Simulation summary

P impurity in a Σ13 [-111](431) symmetric tilt boundary of BCC Mo, substituted for Mo, areal solute concentration 3.95 atoms/nm² | r2SCAN + Landauer transport (remark: this method missed its lab check on pure metals' clean boundaries; the solute changed the boundary's structure; may not be converged) | solute contribution to the specific grain boundary resistance 0.151 fΩ m² | AR 0.961 fΩ m² | average electron reflection coefficient 53.2 % | Landauer G/A 0.5534 ×10¹⁵ S/m²
Ti at the (11-24)[1-100] symmetric tilt grain boundary in hcp Ru, substituting for Ru, 1.55 solute atoms per nm² | LAK + Landauer transport (remark: the same calculation in r2SCAN missed its lab check on pure metals' clean boundaries; may not be converged) | solute contribution to the specific grain boundary resistance -0.013 fΩ m² | AR 0.736 fΩ m² | average electron reflection coefficient 56.6 % | Landauer G/A 0.7686 ×10¹⁵ S/m²
zinc impurity at the Σ5 (210)[001] symmetric tilt boundary in fcc copper, substituted for Cu, areal solute concentration 7.0 atoms/nm² | LAK + Landauer transport (remark: the same calculation in r2SCAN missed its lab check on pure metals' clean boundaries; may not be converged) | solute contribution to the specific grain boundary resistance 0.001 fΩ m² | AR 0.146 fΩ m² | average electron reflection coefficient 14.4 % | Landauer G/A 0.9879 ×10¹⁵ S/m²